Calculated properties

crystal; symmetry; method; bulk modulus [GPa]
Be9Sb2SiTe8; P-4m2; r²SCAN+rVV10; 61